Computed values

r2SCAN meta-GGA gives Mo in Im-3m (in uniaxial strain normal to (111), lateral lattice held) (remark: past the first instability in r2SCAN) a separation of the neighboring molybdenum atoms pulled apart most under tensile loading to 33% strain of 3.630 angstrom, a separation of the neighboring molybdenum atoms pulled apart most under tensile loading to 36% strain of 3.712 angstrom, a separation of the neighboring molybdenum atoms pulled apart most under tensile loading to 39% strain of 3.794 angstrom, a separation of the neighboring molybdenum atoms pulled apart most under tensile loading to 42% strain of 3.875 angstrom, a separation of the neighboring molybdenum atoms pulled apart most under tensile loading to 45% strain of 3.957 angstrom and a separation of the neighboring molybdenum atoms pulled apart most under tensile loading to 48% strain of 4.039 angstrom.